Calculations on Rb2Ag3Cl5 (C2/m, No. 12) with r2SCAN+rVV10 shifted to the HSE06 gap yield a threshold energy for direct absorption of 1 per micrometer of 3.68 eV, a calculated absorption threshold measured from the band-gap energy of 0.34 eV, a threshold energy for direct absorption of 10 per micrometer of 5.29 eV, a direct absorption coefficient at 589 nm of 0.00 per μm and an ideal solar conversion efficiency of a 0.5 micron thick PV cell without phonon-assisted absorption of 0.6 %. Calculations on K2PdP2 (Cmcm, No. 63) with r²SCAN yield a r2SCAN gap without SOC of 1.10 eV. Calculations on CeRhPbH2 (P63/mmc, No. 194) with r²SCAN yield a plasma frequency of 3.19 eV, a root-mean-square Fermi velocity of 2.94 ×10⁵ m/s, a λ × ρ0 of 15.6 ×10⁻¹⁶ Ω m², an ωp,min of 2.63 eV, a largest principal plasma frequency of 4.09 eV and a resistivity × MFP along the best axis of 9.25 ×10⁻¹⁶ Ω m². With r2SCAN+rVV10, we obtain for Ra2P2S6 (P21/c) an electron effective mass me* at 9° from a of 0.83 mₑ, an effective electron mass in the b direction of 1.1 mₑ and an electron effective mass at 9° from the normal to the ab plane of 1.3 mₑ.